First-principles data

At the HSE06 hybrid DFT level, a selenium monovacancy (V_Se) in In₂SeS₂ in P-3m1 (remark: further charges may be stable; By its imaginary polar vibration the perfect crystal would distort at 0 K, and these numbers are for the undistorted form) shows a transition level above valence band (+2/+1) of 1.05 eV, a transition level below conduction band (+2/+1) of 0.00 eV, a transition level above valence band (+1/0) of 1.05 eV and a transition level below conduction band (+1/0) of 0.00 eV.
According to HSE06 hybrid DFT, an oxygen monovacancy (V_O) in C₄H₄CaO₆ in C2/c (8f site at (0.1, 0.46, 0.8)) has a transition level above valence band (+2/0) of 1.18 eV and a transition level below conduction band (+2/0) of 5.13 eV.
At the HSE06 hybrid DFT level, interstitial silver (Agᵢ) in Ag₂CdO₄ in I4₁/a (remark: further charges may be stable) shows a transition level above valence band (+2/+1) of 0.64 eV, a transition level below conduction band (+2/+1) of 1.51 eV, a transition level above valence band (+1/0) of 2.14 eV and a transition level below conduction band (+1/0) of 0.01 eV.
At the HSE06 hybrid DFT level, a copper interstitial (Cuᵢ) in m-HfO₂ shows a transition level above valence band (+3/+2) of 0.58 eV, a transition level below conduction band (+3/+2) of 5.10 eV, a transition level above valence band (+2/+1) of 2.40 eV, a transition level below conduction band (+2/+1) of 3.28 eV, a transition level above valence band (+1/-1) of 4.85 eV and a transition level below conduction band (+1/-1) of 0.84 eV.
According to r2SCAN with HSE06 band edges, interstitial aluminum (Alᵢ) in defect chalcopyrite HgAl₂Se₄ in I-4 (remark: further charges may be stable) has a transition level above valence band (+3/+1) of 2.12 eV and a transition level below conduction band (+3/+1) of 0.29 eV.
At the HSE06 hybrid DFT level, Al vacancy in GaAlO3 in Pna21 (site 4a at 0.19 0.16 0.41) shows a transition level above valence band (-2/-3) of 2.39 eV and a transition level below conduction band (-2/-3) of 2.89 eV.
According to r2SCAN with HSE06 band edges, interstitial zirconium (Zrᵢ) in Sr₂Zr₃O₈ in C2/m has a transition level above valence band (+4/+3) of 3.94 eV, a transition level below conduction band (+4/+3) of 1.56 eV, a transition level above valence band (+1/0) of 4.76 eV, a transition level below conduction band (+1/0) of 0.75 eV, a transition level above valence band (0/-1) of 5.08 eV and a transition level below conduction band (0/-1) of 0.42 eV.
According to DD-RSH-CAM, Li on Cd's site in Hg3CdS4 in I-42m has a transition level above valence band (+1/-1) of 0.45 eV and a transition level below conduction band (+1/-1) of 0.55 eV.
At the DD-RSH-CAM level, germanium on the phosphorus site (Ge_P) in Sr₂AlGeP in P2₁/m shows a transition level above valence band (0/-1) of 0.51 eV and a transition level below conduction band (0/-1) of 0.15 eV.
At the r2SCAN+rVV10 with HSE06 band edges level, Eu on Cd's site in MgCdSe2 in P-4m2 shows a transition level above valence band (+1/0) of 0.80 eV and a transition level below conduction band (+1/0) of 1.69 eV.
At the DD-RSH-CAM level, a lithium-on-calcium substitution (Li_Ca) in CaMg₂Bi₂ in P-3m1 shows a transition level above valence band (0/-1) of 0.01 eV and a transition level below conduction band (0/-1) of 1.19 eV.
According to r2SCAN+rVV10 with HSE06 band edges, a lithium-on-mercury substitution (Li_Hg) in Hg₄BeSe₅ in I-4 has a transition level above valence band (0/-1) of 0.01 eV and a transition level below conduction band (0/-1) of 0.60 eV.
At the HSE06 hybrid DFT level, a titanium-on-tantalum substitution (Ti_Ta) in SrTaF₇ in P2₁/m shows a transition level above valence band (+1/0) of 0.57 eV, a transition level below conduction band (+1/0) of 7.27 eV, a transition level above valence band (0/-1) of 2.06 eV, a transition level below conduction band (0/-1) of 5.78 eV, a transition level above valence band (-1/-2) of 7.35 eV and a transition level below conduction band (-1/-2) of 0.50 eV.
According to HSE06 hybrid DFT, a copper monovacancy (V_Cu) in aktashite (Cu₆Hg₃As₄S₁₂) (9b (0.03, 0.6, 0)) has a transition level above valence band (0/-1) of 0.04 eV and a transition level below conduction band (0/-1) of 1.21 eV.
According to DD-RSH-CAM, a tin-on-gallium substitution (Sn_Ga) in hexagonal Ga₂S₃ (Wyckoff position 6a (0.01, 0.33, 0)) (remark: further charges may be stable) has a transition level above valence band (+1/-1) of 2.20 eV and a transition level below conduction band (+1/-1) of 1.31 eV.
At the r2SCAN+rVV10 with HSE06 band edges level, a strontium-on-silver substitution (Sr_Ag) in CaAcAgTe₃ in P2₁/m shows a transition level above valence band (+1/0) of 1.45 eV and a transition level below conduction band (+1/0) of 0.03 eV.
According to r2SCAN with HSE06 band edges, F on O's site in K2Zn(H2P2O7)2·2H2O in P-1 (site 2i at 0.05 0.21 0.77) has a transition level above valence band (+1/-1) of 4.23 eV and a transition level below conduction band (+1/-1) of 2.91 eV.
According to HSE06 hybrid DFT, an arsenic monovacancy (V_As) in RbGe₃As₃ in Pnma (multiplicity 4, Wyckoff letter c, fractional position 0.12, 0.25, 0.42) (remark: further charges may be stable) has a transition level above valence band (+1/0) of 0.64 eV and a transition level below conduction band (+1/0) of 0.58 eV.
At the r2SCAN+rVV10 with HSE06 band edges level, an arsenic-on-sulfur substitution (As_S) in Ba₃ThSe₅S₂ in Imm2 shows a transition level above valence band (+1/0) of 1.04 eV, a transition level below conduction band (+1/0) of 1.45 eV, a transition level above valence band (0/-1) of 1.16 eV and a transition level below conduction band (0/-1) of 1.32 eV.
At the r2SCAN with HSE06 band edges level, an arsenic-on-selenium substitution (As_Se) in sulvanite-type Cu₃VSe₄ (remark: further charges may be stable) shows a transition level above valence band (0/-1) of 0.31 eV and a transition level below conduction band (0/-1) of 1.42 eV.
At the r2SCAN with HSE06 band edges level, O vacancy in Mg6TiO8 in Fm-3m (site 24e at 0.23 0 0) (remark: further charges may be stable) shows a transition level above valence band (+2/+1) of 3.01 eV, a transition level below conduction band (+2/+1) of 2.46 eV, a transition level above valence band (+1/0) of 4.03 eV and a transition level below conduction band (+1/0) of 1.44 eV.
According to HSE06 hybrid DFT, O vacancy in BiCuO2 in P21/m (site 2e at 0.8 0.25 0.92) (remark: further charges may be stable) has a transition level above valence band (+2/0) of 0.72 eV and a transition level below conduction band (+2/0) of 1.11 eV.
At the HSE06 hybrid DFT level, an aluminum-on-zinc substitution (Al_Zn) in wurtzite ZnTe shows a transition level above valence band (+1/-1) of 2.12 eV and a transition level below conduction band (+1/-1) of 0.23 eV.
According to HSE06 hybrid DFT, As vacancy in InAlAs2 in R3m (site 3a at 0 0 0.62) has a transition level above valence band (+1/0) of 0.65 eV, a transition level below conduction band (+1/0) of 0.73 eV, a transition level above valence band (0/-1) of 0.84 eV and a transition level below conduction band (0/-1) of 0.55 eV.
According to r2SCAN with HSE06 band edges, Ge on Mg's site in MgGeP2 in I-42d has a transition level above valence band (+2/+1) of 1.03 eV, a transition level below conduction band (+2/+1) of 1.08 eV, a transition level above valence band (+1/0) of 1.31 eV and a transition level below conduction band (+1/0) of 0.80 eV.
At the r2SCAN with HSE06 band edges level, a calcium-on-yttrium substitution (Ca_Y) in Gd2S3-type Y₂O₃ in Pnma (multiplicity 4, Wyckoff letter c, fractional position 0.18, 0.25, 0.2) shows a transition level above valence band (0/-1) of 0.87 eV and a transition level below conduction band (0/-1) of 3.41 eV.
According to HSE06 hybrid DFT, interstitial phosphorus (Pᵢ) in InAl₂P₃ in Cc has a transition level above valence band (+1/0) of 1.16 eV, a transition level below conduction band (+1/0) of 1.16 eV, a transition level above valence band (0/-1) of 1.27 eV and a transition level below conduction band (0/-1) of 1.05 eV.
At the r2SCAN+rVV10 with HSE06 band edges level, a magnesium-on-copper substitution (Mg_Cu) in sulvanite-type Cu₃VTe₄ (remark: further charges may be stable) shows a transition level above valence band (+1/0) of 0.42 eV and a transition level below conduction band (+1/0) of 0.67 eV.
At the HSE06 hybrid DFT level, a nitrogen-on-sulfur substitution (N_S) in SrSbS₂F in P-1 (2i site at (0.16, 0.38, 0.38)) (remark: further charges may be stable) shows a transition level above valence band (+1/-1) of 1.28 eV and a transition level below conduction band (+1/-1) of 0.78 eV.
At the DD-RSH-CAM level, a niobium monovacancy (V_Nb) in Rb₂AgNbS₄ in Fddd (remark: further charges may be stable) shows a transition level above valence band (+1/-1) of 2.52 eV and a transition level below conduction band (+1/-1) of 1.70 eV.
According to r2SCAN+rVV10 with HSE06 band edges, oxygen on the chlorine site (O_Cl) in SrSn₂Cl₆·5H₂O in C2/c (8f site at (0.14, 0.17, 0.96)) has a transition level above valence band (+1/-1) of 1.47 eV and a transition level below conduction band (+1/-1) of 3.35 eV.
According to HSE06 hybrid DFT, S on N's site in Ca4SiN4 in P21/c (site 4e at 0.4 0.53 0.6) has a transition level above valence band (+1/0) of 2.43 eV and a transition level below conduction band (+1/0) of 0.03 eV.